First-principles data

Formula; Symmetry; Method; Remark; Energy of mixing from TiVSi4 and HfVSi4 in the Amm2 structure [meV/atom]
monoclinic ordered Hf₀.₅Ti₀.₅VSi₄; Cm; DFT-PBEsol; doubtful: it includes the strain energy of another functional's geometry; 9.430